Computed values

DFT (r2SCAN) gives V-for-Mo substitution in amorphous MoN (average over sites) (remark: not checked against measurements; a learned potential made the glass) a substitution energy (against bulk V and bulk Mo) of -1.24 eV. r2SCAN+rVV10 gives a Cl atom (bonded to W; Cl-W 2.30 Å) of intact adsorbed WCl5 on bare CoSi2(111), ending in a Si-Co-Si trilayer (coverage 0.91 per nm²) (remark: may be in another magnetic state; at best metastable, as a reacted form is lower) a height above the adsorbate-free surface's top heavy atom of 2.4 Å. rev-vdW-DF2 predicts that an ordered monolayer of the alcohol C10H5F17O (R-OH → RO* + ½ H2, R = 1H,1H,2H,2H-perfluorodecyl) on pristine (111) facet of Cu (molecules packed at 3.64 per nm², 2 to a cell) has a number of gauche bonds in the tails of 0 per cell, a mean number of bonds to the surface of 3 per molecule and a mean bond length from the molecule's O to the surface's Cu of 2.03 Å. r2SCAN+rVV10 predicts that the reaction Ga(C2H5)3(g) + H* → Ga(C2H5)2* + C2H6(g) (exchange with a surface group; the molecule's C atom bonds to the surface group's H atom, and the rest of the molecule stays on the surface) at a surface N adatom on 2×2-reconstructed AlN(0001) surface with N adatoms and H coverage (cell cross-section 1.00 nm² parallel to the surface) (remark: the saddle covers only a later part of the step) has a Bader charge of the reacting N atom at the transition state of -2.04 e, a Bader charge of the reacting H atom at the transition state of 0.24 e, a Bader charge of the reacting Ga atom at the transition state of 1.36 e and a Bader charge of the reacting C atom at the transition state of -0.43 e.